{"formula": "beta-beryllium monoxide", "case": "n-type carriers", "xc": "r2SCAN with spin–orbit coupling", "highest power factor over relaxation time (300 K) [×10¹⁰ W/(m K² s)]": 3.2, "highest power factor over relaxation time (600 K) [×10¹⁰ W/(m K² s)]": 8.7, "highest power factor over relaxation time (900 K) [×10¹⁰ W/(m K² s)]": 16}